DFT results

| Crystal | Space group | Case | Theory | Valence band maximum below the vacuum level [eV] |
|---|---|---|---|---|
| tetragonal Sn2HgS3(100) | I4/mmm, no. 139 | 7.9 Å slab | r2SCAN | 5.06 |